## ScCu$_{2}$In (space group P6$_{3}$/mmc)
r2SCAN results
mean Bader basin volume (Sc): 11.5 Å³
mean Bader basin volume (Cu): 17.0 Å³
mean Bader basin volume (In): 21.5 Å³

## Co$_{4}$Ni$_{8}$Cu (space group C2/m)
r2SCAN results
mean Bader basin volume (Co): 10.5 Å³
mean Bader basin volume (Ni): 10.8 Å³
mean Bader basin volume (Cu): 10.7 Å³

## Ge$_{2}$N$_{3}$H (space group Cmc2$_{1}$)
r2SCAN results
mean Bader basin volume (Ge): 8.6 Å³
mean Bader basin volume (N): 16.2 Å³
mean Bader basin volume (H): 3.7 Å³

## Hf4Co2Ga5 (space group P2/m)
r2SCAN results
mean Bader basin volume (Hf): 14.6 Å³
mean Bader basin volume (Co): 15.5 Å³
mean Bader basin volume (Ga): 19.1 Å³

## CsGaZrBr$_{6}$ (space group P-31c)
r²SCAN+rVV10 results
mean Bader basin volume (Cs): 40.1 Å³
mean Bader basin volume (Ga): 22.7 Å³
mean Bader basin volume (Zr): 12.8 Å³
mean Bader basin volume (Br): 41.1 Å³

## YMgRhCu (space group F-43m)
r2SCAN results
mean Bader basin volume (Y): 14.6 Å³
mean Bader basin volume (Mg): 6.2 Å³
mean Bader basin volume (Rh): 29.4 Å³
mean Bader basin volume (Cu): 21.6 Å³

## SrNiPtSi2 (space group I-4m2)
r2SCAN results
mean Bader basin volume (Sr): 16.8 Å³
mean Bader basin volume (Ni): 14.6 Å³
mean Bader basin volume (Pt): 24.0 Å³
mean Bader basin volume (Si): 16.2 Å³

## CsBa(CO3)2 (space group C2/c)
r2SCAN results
mean Bader basin volume (Cs): 36.4 Å³
mean Bader basin volume (Ba): 25.5 Å³
mean Bader basin volume (C): 3.4 Å³
mean Bader basin volume (O): 18.2 Å³